Computed values

- a free-standing (100) film of 8 cation layers cut from non-polar orthorhombic (Pbcn) ZrO2, indexed on a 5.0 × 5.6 × 5.2 Å cell, bare: r²SCAN+rVV10 (remark: not checked against measurements; the Pbcn crystal isn't quite a minimum; it may have no barrier to the lower form; only metastable) layer-resolved ECoN averaged over both slab faces, cation layer 1 from the surface 4.8, layer-resolved ECoN averaged over both slab faces, cation layer 2 from the surface 6.4, layer-resolved ECoN averaged over both slab faces, cation layer 3 from the surface 5.9, layer-resolved ECoN averaged over both slab faces, cation layer 4 from the surface 5.9
- t-Hf$_{0.5}$Zr$_{0.5}$O$_2$ (100) slab in vacuum (P42/nmc, 8 cation layers), uncapped, 1×2 surface supercell, Hf and Zr each occupying every other cation plane, face indexed on a 3.6 × 3.6 × 5.2 Å lattice: r²SCAN+rVV10 (remark: not checked against measurements; the film left that phase as it relaxed, and what it became depends on the search) layer-resolved ECoN averaged over both slab faces, cation layer 1 from the surface 5.6, layer-resolved ECoN averaged over both slab faces, cation layer 2 from the surface 6.5, layer-resolved ECoN averaged over both slab faces, cation layer 3 from the surface 6.3, layer-resolved ECoN averaged over both slab faces, cation layer 4 from the surface 6.4
- unsupported (111) nanosheet comprising 5 cationic layers of orthorhombic Pca21-HfO$_2$, polar axis along c, 3 H$_2$O adsorbed on each surface per 45 Å² cell: r²SCAN+rVV10 (remark: not checked against measurements) effective co-ordination number of cation layer 1, counting inwards from the face with positive bound polarisation charge 6.3, effective co-ordination number of cation layer 2, counting inwards from the face with positive bound polarisation charge 6.5, effective co-ordination number of cation layer 3, counting inwards from the face with positive bound polarisation charge 6.6, effective co-ordination number of cation layer 4, counting inwards from the face with positive bound polarisation charge 6.6, effective co-ordination number of cation layer 5, counting inwards from the face with positive bound polarisation charge 6.6
- a free-standing (0001) film of 3 cation layers cut from wurtzite (P63mc) GaN, bare, faces named by its polarization as cut: r²SCAN+rVV10 (remark: not checked against measurements; the film left that phase as it relaxed, and what it became depends on the search) effective co-ordination number of cation layer 1, counting inwards from the face with positive bound polarisation charge 3.0, effective co-ordination number of cation layer 2, counting inwards from the face with positive bound polarisation charge 3.0, effective co-ordination number of cation layer 3, counting inwards from the face with positive bound polarisation charge 3.0
- freestanding (101)-oriented rutile GeO$_2$ (P42/mnm) film 6 cation layers thick, (2×1) cell, 2 HCl(ads)/46 Å² on each side: r²SCAN+rVV10 (remark: not checked against measurements) layer-resolved ECoN averaged over both slab faces, cation layer 1 from the surface 5.3, layer-resolved ECoN averaged over both slab faces, cation layer 2 from the surface 6.0, layer-resolved ECoN averaged over both slab faces, cation layer 3 from the surface 6.0